Calculated properties

Within r²SCAN, the complex of substitutional Si_Al with off-centre F_Al in Al (aluminium) in Fm-3m (108-site supercell, 2.59 Å apart, on lattice sites 2.82 Å apart, sharing no host neighbours, F beside 2 Al) (remark: this method missed its lab check on indium's pairs in Cu and Ag; may include binding to the vacancy beside F) is found to have a binding energy (positive for attraction) of -0.077 eV.
The substitutional-interstitial Cl-N pair (Cl on the Cu site) in Cu (copper) in Fm-3m (108-site supercell, 2.69 Å apart, sharing no host neighbours, N beside 5 Cu) was studied in r²SCAN (remark: not checked against measurements), where its binding energy (positive for attraction) equals 0.069 eV.
Within rev-vdW-DF2 on r2SCAN+rVV10 geometries, one V atom on a suspended graphene membrane with a four-atom pore made by removing one C and the three atoms bonded to it (remark: the same calculation in r2SCAN+rVV10 missed its lab check) is found to have an E_sheet + E_free atom − E_sheet+atom at the most stable site of 4.51 eV and an energy at the most stable site relative to an adatom on the pristine sheet of -3.25 eV.
one Au atom on suspended single-layer 1T-TiS2 with a closest-spaced pair of V_S, one per face was studied in HSE06+rVV10 on r2SCAN+rVV10 geometries (remark: the same calculation in r2SCAN+rVV10 missed its lab check; the empty opening is metastable), where its E_sheet + E_free atom − E_sheet+atom at the most stable site equals 3.43 eV, its energy of the transition state for crossing the sheet, with the free atom as zero equals -1.91 eV, its energy at the most stable site relative to an adatom on the pristine sheet equals -1.95 eV and its energy at the top of the pass-through path measured from the adatom state on the pristine monolayer equals -0.43 eV.